Simulation summary

The reaction [C4H10O3P]* + Mo(CO)6 → [C4H10O3P]Mo(CO)5* + CO at a full inhibitor layer of butylphosphonic acid (bound by BuPO3H2 + OH* → PC4H10O3* + H2O; 3.4 per nm²), less one molecule per cell, on amorphous SiO2 with 4.1 OH per nm² (1.45 nm² cell, gas at 10 Pa) was studied in transition-state theory on optB88-vdW//r2SCAN+rVV10 (remark: not checked against measurements; an unconfirmed saddle; one patch of a glass that a learned potential made; the slab has a lower form; with estimated vibrations), where its Arrhenius activation energy of the reaction from the adsorbed state (250 °C) equals 1.32 eV, its log10 of the rate constant of the reaction from the adsorbed state in s⁻¹ (250 °C) equals -0.4, its log10 of the reverse rate constant in s⁻¹ (250 °C) equals 6.9 and its log10 of the reaction probability per collision (250 °C) equals -5.8.